argutite (GeO2), germanium-site arsenic paired with hydrogen in an interstitial position, charge +1, spin 1/2, about C1 symmetry, nucleus: O with 1 H at 0.99 Å, 2 Ge at 1.95 to 1.98 Å and 1 As at 2.21 Å, 2.21 Å from the atom with the most spin by HSE06 (remark: this charge is never the stable one) => p-orbital spin population in the atom's PAW sphere 0.071 electrons
alpha-quartz O2Si in P3221, #154, silicon-site germanium paired with oxygen-site sulfur, charge +1, spin 1/2, about C1 symmetry, nucleus: O with 2 Si at 1.62 to 1.63 Å, 3.04 Å from the atom with the most spin by HSE06 => p-orbital spin population in the atom's PAW sphere 0.022 electrons
wurtzite AlN, nitrogen-site carbon paired with aluminum-site gallium, charge +1, spin 1, about C1 symmetry, nucleus: N with 4 Al at 1.86 to 1.91 Å, 3.07 Å from the atom with the most spin by HSE06 => p-orbital spin population in the atom's PAW sphere 0.047 electrons
baddeleyite (O2Zr), zirconium-site germanium paired with zirconium-site hafnium, charge +1, spin 1/2, about C1 symmetry, nucleus: O with 3 Zr at 2.15 to 2.27 Å and 1 Hf at 2.26 Å, 2.52 Å from the atom with the most spin by HSE06 => p-orbital spin population in the atom's PAW sphere 0.019 electrons